First-principles data

compound & space group & system & method & density of states within about 0.2 eV of the Fermi energy [states/eV per atom] & mean Fermi speed [10⁵ m/s] & spin polarisation of the electronic states near the Fermi level [%] & highest spin magnetic moment among all atomic sites [μB] & elastic strain energy [meV per atom] & uniaxial tensile stress (negative in compression) [GPa] \\
\hline
rhombohedral VPbO$_2$ & R$\bar{3}$m, rhombohedral & ε_[11$\bar{2}$0] = -2%, uniaxial & PBEsol & 0.864 & 2.358 & 88.73 & 1.471 & 0.029 & -1.927 \\